Simulation summary

rev-vdW-DF2 gives a (110) film of Hf2Au3 (about 7 Å thick) a work function of 4.59 eV.
GAM gives the (10-11) surface of VW8Mo4 [R-3m] (11.4 Å film) (remark: doubtful: it includes the strain energy of another functional's geometry) a surface energy of 4.46 J/m2.
HSE06 hybrid DFT gives the (10-11) surface of Ir2PdSn4 [R-3m] (3.6 Å film) a calculated band gap of 0.00 eV.
r2SCAN meta-GGA predicts that AuPt4 [C2/m, #12] has a lattice constant a of 4.840 Å, a lattice constant b of 2.787 Å, a lattice constant c of 11.75 Å, a density of 20.68 g/cm³, a mean distance to the nearest neighbour of 2.787 Å and a mean distance from Au to its 12 nearest neighbours of 2.837 Å.